First-principles data

tetragonal AlZn₂Ir [I4/mmm]; r²SCAN; absorptive part ε_2 of the interband dielectric function averaged from 800 to 2500 nm: 7.4